Calculated properties

1. oxidative addition Ir(CH₂CHCH₂)(CO)₂(g) + H₂O(g) → IrH(CH₂CHCH₂)(OH)(CO)₂(g): ωB97M-V//ωB97X-D3(BJ) (remark: this method missed its lab check on activation energies) activation enthalpy at 298 K (from separated reactants, singlet path) 142.6 kJ/mol